Crystal	Symmetry	System	Functional	Remark	Result
L21 LuCu$_2$In	-	(110)-oriented single crystal, current direction [1$\bar{1}$0], completely diffuse boundary scattering at the surfaces	r2SCAN + a Boltzmann size-effect model	not checked against measurements; its bulk resistivity comes from a calculation that missed its lab check	square-wire resistivity at 295 K and 5 nm linewidth 46.0 micro-ohm cm; square-wire resistivity at 295 K and 10 nm linewidth 29.2 micro-ohm cm; square-wire resistivity at 295 K and 20 nm linewidth 21.0 micro-ohm cm
LaPd$_2$Si$_2$	#139	(101)-oriented single crystal, current in the (101) plane at 90° to [010], completely diffuse boundary scattering at the surfaces	r2SCAN + a Boltzmann size-effect model	not checked against measurements; its bulk resistivity comes from a calculation that missed its lab check	square-wire resistivity at 295 K and 5 nm linewidth 28.1 micro-ohm cm; square-wire resistivity at 295 K and 10 nm linewidth 20.4 micro-ohm cm; square-wire resistivity at 295 K and 20 nm linewidth 16.5 micro-ohm cm
V$_2$B$_3$	#63	(011)-oriented single crystal, current in the (011) plane at 90° to [100], completely diffuse boundary scattering at the surfaces	r2SCAN + a Boltzmann size-effect model	not checked against measurements; its bulk resistivity comes from a calculation that missed its lab check	square-wire resistivity at 295 K and 5 nm linewidth 42.8 micro-ohm cm; square-wire resistivity at 295 K and 10 nm linewidth 29.5 micro-ohm cm; square-wire resistivity at 295 K and 20 nm linewidth 22.7 micro-ohm cm
C54 TiGe2	Fddd	(100) top surface, current in that plane and perpendicular to [011], single crystal with fully diffuse surfaces, with a the shortest axis and c the longest	r2SCAN + a Boltzmann size-effect model	not checked against measurements; its bulk resistivity comes from a calculation that missed its lab check	square-wire resistivity at 295 K and 5 nm linewidth 52.5 micro-ohm cm; square-wire resistivity at 295 K and 10 nm linewidth 32.9 micro-ohm cm; square-wire resistivity at 295 K and 20 nm linewidth 23.1 micro-ohm cm
Nb$_2$B$_3$	#63	(100)-oriented single crystal, current direction [001], completely diffuse boundary scattering at the surfaces	r2SCAN + a Boltzmann size-effect model	not checked against measurements; its bulk resistivity comes from a calculation that missed its lab check	square-wire resistivity at 295 K and 5 nm linewidth 23.7 micro-ohm cm; square-wire resistivity at 295 K and 10 nm linewidth 16.1 micro-ohm cm; square-wire resistivity at 295 K and 20 nm linewidth 12.3 micro-ohm cm
ThCr2Si2-type YIr$_2$Si$_2$	-	single-crystalline, specularity parameter p = 0, average over crystal orientations	r2SCAN + spin-orbit coupling + a Boltzmann size-effect model	not checked against measurements; its bulk resistivity comes from a calculation that missed its lab check	square-wire resistivity at 295 K and 5 nm linewidth 60.2 micro-ohm cm; square-wire resistivity at 295 K and 10 nm linewidth 40.7 micro-ohm cm; square-wire resistivity at 295 K and 20 nm linewidth 30.7 micro-ohm cm; square-wire resistivity at 295 K and 50 nm linewidth 24.8 micro-ohm cm
L12 TaIr$_3$	#221	(110)-oriented single crystal, current in the (110) plane at 90° to [001], completely diffuse boundary scattering at the surfaces	r2SCAN + a Boltzmann size-effect model	not checked against measurements; its bulk resistivity comes from a calculation that missed its lab check	square-wire resistivity at 295 K and 5 nm linewidth 35.7 micro-ohm cm; square-wire resistivity at 295 K and 10 nm linewidth 21.9 micro-ohm cm; square-wire resistivity at 295 K and 20 nm linewidth 14.8 micro-ohm cm
LiRuIn$_2$	#225	(110)-oriented single crystal, current direction [1$\bar{1}$0], completely diffuse boundary scattering at the surfaces	r2SCAN + a Boltzmann size-effect model	not checked against measurements; its bulk resistivity comes from a calculation that missed its lab check	square-wire resistivity at 295 K and 5 nm linewidth 29.9 micro-ohm cm; square-wire resistivity at 295 K and 10 nm linewidth 20.5 micro-ohm cm; square-wire resistivity at 295 K and 20 nm linewidth 15.7 micro-ohm cm
L12 NbRu$_3$	-	(110)-oriented single crystal, current in the (110) plane at 90° to [001], completely diffuse boundary scattering at the surfaces	r2SCAN + a Boltzmann size-effect model	not checked against measurements; its bulk resistivity comes from a calculation that missed its lab check	square-wire resistivity at 295 K and 5 nm linewidth 23.0 micro-ohm cm; square-wire resistivity at 295 K and 10 nm linewidth 17.9 micro-ohm cm; square-wire resistivity at 295 K and 20 nm linewidth 15.3 micro-ohm cm
L12 ScIr3	Pm-3m	(111) top surface, current in that plane and perpendicular to [10-1], single crystal with fully diffuse surfaces	r2SCAN + a Boltzmann size-effect model	not checked against measurements; its bulk resistivity comes from a calculation that missed its lab check	square-wire resistivity at 295 K and 5 nm linewidth 34.3 micro-ohm cm; square-wire resistivity at 295 K and 10 nm linewidth 27.6 micro-ohm cm; square-wire resistivity at 295 K and 20 nm linewidth 24.3 micro-ohm cm
elemental rhodium	#225	(111)-oriented single crystal, current in the (111) plane at 90° to [10$\bar{1}$], completely diffuse boundary scattering at the surfaces	r2SCAN + a Boltzmann size-effect model	not checked against measurements	square-wire resistivity at 295 K and 5 nm linewidth 10.8 micro-ohm cm; square-wire resistivity at 295 K and 10 nm linewidth 7.52 micro-ohm cm; square-wire resistivity at 295 K and 20 nm linewidth 5.92 micro-ohm cm
Mg$_2$Cu	#70	top-surface normal (110), J in the surface plane, J ⊥ [1$\bar{1}$0], single crystal, p = 0, cell setting a < b < c	r2SCAN + a Boltzmann size-effect model	not checked against measurements; its bulk resistivity comes from a calculation that missed its lab check	square-wire resistivity at 295 K and 5 nm linewidth 47.7 micro-ohm cm; square-wire resistivity at 295 K and 10 nm linewidth 27.4 micro-ohm cm; square-wire resistivity at 295 K and 20 nm linewidth 17.2 micro-ohm cm
columbium	#229	(001)-oriented single crystal, current direction [100], completely diffuse boundary scattering at the surfaces	r2SCAN + a Boltzmann size-effect model	not checked against measurements; the phonons aren't converged	square-wire resistivity at 295 K and 5 nm linewidth 28.6 micro-ohm cm; square-wire resistivity at 295 K and 10 nm linewidth 23.9 micro-ohm cm; square-wire resistivity at 295 K and 20 nm linewidth 21.6 micro-ohm cm
PdCd	P4/mmm	(001) top surface, current in that plane and perpendicular to [100], single crystal with fully diffuse surfaces	r2SCAN + a Boltzmann size-effect model	not checked against measurements; its bulk resistivity comes from a calculation that missed its lab check	square-wire resistivity at 295 K and 5 nm linewidth 45.9 micro-ohm cm; square-wire resistivity at 295 K and 10 nm linewidth 25.3 micro-ohm cm; square-wire resistivity at 295 K and 20 nm linewidth 14.8 micro-ohm cm
cubic Laves phase Al$_2$Lu	#227	(111)-oriented single crystal, current direction [10$\bar{1}$], completely diffuse boundary scattering at the surfaces	r2SCAN + a Boltzmann size-effect model	not checked against measurements; its bulk resistivity comes from a calculation that missed its lab check	square-wire resistivity at 295 K and 5 nm linewidth 49.3 micro-ohm cm; square-wire resistivity at 295 K and 10 nm linewidth 34.7 micro-ohm cm; square-wire resistivity at 295 K and 20 nm linewidth 27.4 micro-ohm cm
LiRhAl$_2$	#225	(001)-oriented single crystal, current in the (001) plane at 90° to [110], completely diffuse boundary scattering at the surfaces	r2SCAN + a Boltzmann size-effect model	not checked against measurements; its bulk resistivity comes from a calculation that missed its lab check	square-wire resistivity at 295 K and 5 nm linewidth 25.2 micro-ohm cm; square-wire resistivity at 295 K and 10 nm linewidth 16.7 micro-ohm cm; square-wire resistivity at 295 K and 20 nm linewidth 12.4 micro-ohm cm
C40 tantalum disilicide	-	single-crystalline, specularity parameter p = 0, average over crystal orientations	r2SCAN + spin-orbit coupling + a Boltzmann size-effect model	not checked against measurements; its bulk resistivity comes from a calculation that missed its lab check	square-wire resistivity at 295 K and 5 nm linewidth 76.4 micro-ohm cm; square-wire resistivity at 295 K and 10 nm linewidth 54.8 micro-ohm cm; square-wire resistivity at 295 K and 20 nm linewidth 43.9 micro-ohm cm; square-wire resistivity at 295 K and 50 nm linewidth 37.4 micro-ohm cm
Ni$_2$Ga$_3$	#164	(10$\bar{1}$1)-oriented single crystal, current in the (10$\bar{1}$1) plane at 90° to [$\bar{1}$2$\bar{1}$0], completely diffuse boundary scattering at the surfaces	r2SCAN + a Boltzmann size-effect model	not checked against measurements; its bulk resistivity comes from a calculation that missed its lab check	square-wire resistivity at 295 K and 5 nm linewidth 45.5 micro-ohm cm; square-wire resistivity at 295 K and 10 nm linewidth 26.7 micro-ohm cm; square-wire resistivity at 295 K and 20 nm linewidth 17.1 micro-ohm cm
Rh$_2$Si	#62	(010)-oriented single crystal, current in the (010) plane at 90° to [100], completely diffuse boundary scattering at the surfaces	r2SCAN + a Boltzmann size-effect model	not checked against measurements; its bulk resistivity comes from a calculation that missed its lab check	square-wire resistivity at 295 K and 5 nm linewidth 60.1 micro-ohm cm; square-wire resistivity at 295 K and 10 nm linewidth 50.7 micro-ohm cm; square-wire resistivity at 295 K and 20 nm linewidth 46.3 micro-ohm cm
Ag	Fm-3m	averaged over orientations, single crystal with fully diffuse surfaces	r2SCAN + spin-orbit coupling + a Boltzmann size-effect model	not checked against measurements	square-wire resistivity at 295 K and 5 nm linewidth 18.4 micro-ohm cm; square-wire resistivity at 295 K and 10 nm linewidth 10.1 micro-ohm cm; square-wire resistivity at 295 K and 20 nm linewidth 5.95 micro-ohm cm; square-wire resistivity at 295 K and 50 nm linewidth 3.38 micro-ohm cm
Ti2SnC MAX phase	P63/mmc	(11-20) top surface, current in that plane and perpendicular to [1-100], single crystal with fully diffuse surfaces	r2SCAN + a Boltzmann size-effect model	not checked against measurements; its bulk resistivity comes from a calculation that missed its lab check	square-wire resistivity at 295 K and 5 nm linewidth 52.8 micro-ohm cm; square-wire resistivity at 295 K and 10 nm linewidth 41.9 micro-ohm cm; square-wire resistivity at 295 K and 20 nm linewidth 35.2 micro-ohm cm
rock-salt yttrium monosulphide	#225	(111)-oriented single crystal, current in the (111) plane at 90° to [10$\bar{1}$], completely diffuse boundary scattering at the surfaces	r2SCAN + a Boltzmann size-effect model	not checked against measurements; its bulk resistivity comes from a calculation that missed its lab check	square-wire resistivity at 295 K and 5 nm linewidth 43.8 micro-ohm cm; square-wire resistivity at 295 K and 10 nm linewidth 33.1 micro-ohm cm; square-wire resistivity at 295 K and 20 nm linewidth 28.1 micro-ohm cm
Mg$_2$Rh	#139	single-crystalline, specularity parameter p = 0, average over crystal orientations	r2SCAN + spin-orbit coupling + a Boltzmann size-effect model	not checked against measurements; its bulk resistivity comes from a calculation that missed its lab check	square-wire resistivity at 295 K and 5 nm linewidth 32.2 micro-ohm cm; square-wire resistivity at 295 K and 10 nm linewidth 19.3 micro-ohm cm; square-wire resistivity at 295 K and 20 nm linewidth 12.7 micro-ohm cm; square-wire resistivity at 295 K and 50 nm linewidth 8.71 micro-ohm cm
ScRuSi	#62	(110)-oriented single crystal, current in the (110) plane at 90° to [001], completely diffuse boundary scattering at the surfaces	r2SCAN + a Boltzmann size-effect model	not checked against measurements; its bulk resistivity comes from a calculation that missed its lab check	square-wire resistivity at 295 K and 5 nm linewidth 149 micro-ohm cm; square-wire resistivity at 295 K and 10 nm linewidth 127 micro-ohm cm; square-wire resistivity at 295 K and 20 nm linewidth 117 micro-ohm cm